Calculated properties

Formula	Symmetry	Method	Result
RaNi$_3$V$_2$O$_{10}$H$_2$	R-3m, No. 166	r2SCAN+U	net magnetization 0.00 μB per atom
CaPtAu2	P4/mmm	r2SCAN	partial DOS of Ca 3d states at E$_F$ per eV and Ca atom 0.097; partial DOS of Pt 5d states at E$_F$ per eV and Pt atom 0.071; partial DOS of Au 5d states at E$_F$ per eV and Au atom 0.039
La$_5$As$_4$Se	I4/mmm, No. 139	r2SCAN+rVV10	K$_0$ 73 GPa
ZnPb$_2$F$_6$	P4$_2$/ncm, No. 138	r2SCAN	average atomic basin volume of lead from Bader analysis 20.4 Å^3; average atomic basin volume of zinc from Bader analysis 8.3 Å^3; average atomic basin volume of fluorine from Bader analysis 13.0 Å^3